Calculated properties

Within r2SCAN+rVV10, the (111) facet of Cs2C2O4 (cesium oxalate) (Pbam) is found to have a valence band maximum below the vacuum level of 4.71 eV.